Computed values

Q: What does r2SCAN+rVV10 give for K$_{2}$Au$_{2}$SnS$_{4}$ (space group P$\bar{1}$)?
A: The ΔE$_{hull}$ is 0.0 meV per atom, the cohesion energy is 3.59 eV atom⁻¹, the ρ is 5.03 g/cm³ and the formation energy E$_{f}$ calculated with spin–orbit coupling (SOC) is -0.771 eV atom⁻¹.
In experiments on it, the density is 4.941 g/cm³ (triclinic, X-ray density from lattice parameters).

Task: estimate the r2SCAN+rVV10 result for C$_{21}$H$_{10}$BrClMnNO$_{4}$ (space group P$\bar{1}$).
Answer: formation energy per atom -0.2 eV atom⁻¹

Q: What does DFT-r2SCAN give for Ir$_{2}$CuSn (space group Fm$\bar{3}$m)?
A: The formation energy per atom is 0.0 eV atom⁻¹.

Task: estimate the DFT-r2SCAN result for Ba$_{2}$CuAu$_{6}$Sn (space group C2/m).
Answer: L* (CIELAB colour) 80, CIELAB red-green coordinate a* -2, CIELAB b* (+ yellow, − blue) 8 and chroma C* 8

Q: What does DFT-r2SCAN give for TiTaNb$_{2}$C$_{4}$ (space group P2/m)?
A: The imaginary part of the dielectric constant due to interband transitions at 3 eV is 9.0 and the imaginary part of the dielectric constant due to interband transitions at 5 eV is 12.

Q: What does DFT-r2SCAN give for Ti$_{3}$Fe$_{2}$Zn (space group P4/mmm)?
A: The modulus of rigidity is 67.9 GPa, the modulus of elasticity in tension is 171 GPa, the ν is 0.26, the ρ is 6.32 g/cm³, the hydrostatic bulk modulus is 119 GPa and the A^U is 0.03.

Task: estimate the DFT-HSE06 result for C$_{6}$H$_{10}$Cl$_{4}$N$_{2}$Pt (space group P2$_{1}$/c).
Answer: computed lowest direct bandgap 3.52 eV, computed band gap with SOC 3.51 eV and computed direct band gap with SOC 3.53 eV

Task: estimate the r2SCAN+rVV10 result for NaLi$_{2}$AsSe$_{4}$ (space group I$\bar{4}$2m).
Answer: V/N 24 Å3/atom

Task: estimate the DFT-r2SCAN result for NiRhIrPd (space group P4mm).
Answer: DOS at E$_{F}$ 1.01 per eV per atom

Task: estimate the DFT-r2SCAN result for Hf$_{2}$Cu$_{2}$Be$_{15}$ (space group R$\bar{3}$m).
Answer: free-carrier plasma energy without interband screening 4.58 eV, smallest principal value of unscreened ħω_p 4.45 eV, lowest plasmon energy 18.66 eV, Q$_{LSP}$ (−ε′/ε″) at 633 nm 0.27, opaque-surface solar absorptance α$_{sol}$ 41 % and visible light transmittance of a 10 nm film 31 %

Task: estimate the DFT-r2SCAN result for Sc$_{10}$Al$_{3}$Sb$_{3}$ (space group P$\bar{6}$2m).
Answer: nearest-neighbour Sc–Al distance 2.86 Å, nearest-neighbour Sc–Sb distance 2.88 Å and nearest-neighbour Sc–Sc distance 2.89 Å

Task: estimate the r2SCAN+U result for Ba$_{3}$Bi$_{2}$MnO$_{9}$ (space group P$\bar{3}$m1).
Answer: unsigned quadrupole coupling constant (QCC) of Mn 10.6 MHz and highest NQR transition frequency for Mn 3.13 MHz